* LaZr2Ga2 [I4/mmm, no. 139], neutral Ga_La defect, 25-atom simulation cell: r2SCAN+SOC density of states within about 0.4 eV of the Fermi level 1.036 states/eV per atom